AlGaSb2(11-20) surface (R3m, no. 160), 10.9 Å thick film
functional: DFT (PBEsol)
ionization energy: 4.68 eV

HfSnS3(010) surface (Pnma, no. 62), 7.4 Å thick film
functional: DFT (PBEsol)
ionization energy: 5.96 eV

CuSi2P3 (P3m1), (11-20) surface, 3.8 Å film
functional: DFT (PBE)
ionization energy: 5.35 eV

BN (P-6m2, no. 187), freestanding sheet, 2 ML
functional: DFT (LDA)
remark: doubtful
ionization energy: 6.14 eV